Formula	Space group	System	Method	Result
Cs$_3$GaO$_3$	No. 12	-	r2SCAN+U	theoretical least direct gap 3.45 eV
Ga2Al4Sb3As3	I-42d	-	r2SCAN+rVV10	bulk modulus 66 GPa
ScHfAu$_4$	No. 123	-	DFT-r2SCAN	shear modulus 60 GPa; Young's modulus 160 GPa
PbBi(OH)Te2·2H2O	Cm	-	optB86b-vdW	volume 17.9 Å³/atom
Li$_3$MgSi$_4$	No. 5	-	DFT-r2SCAN	magnetic moment 0.00 μB/atom
VCr2MnAl	R3m	temperature: 300	DFT-r2SCAN	share of the heat-carrying phonons' scattering that is by four-phonon collisions at 300 K by the Boltzmann equation in r2SCAN 5.0 %; free path beyond which half of the heat is carried at 300 K by the Boltzmann equation in r2SCAN 67.1 nm
Ca$_2$Mg(CO$_3$)$_3$	No. 159	-	DFT-r2SCAN	density 2.80 g/cm³; energy above competing phases 12 meV/atom; cohesive energy 5.97 eV/atom
Zr2TiGeO8	I-4	-	DFT-r2SCAN	electronic permittivity by r2SCAN 5.05